[hybrid DFT (HSE06)] trigonal magnesium zinc oxide (MgZnO₂) (space group P3m1): calculated energy band gap = 3.3 eV [expt.: Mg0.5Zn0.5O (alloy): band gap 4.5 eV (film, metastable solid solution)]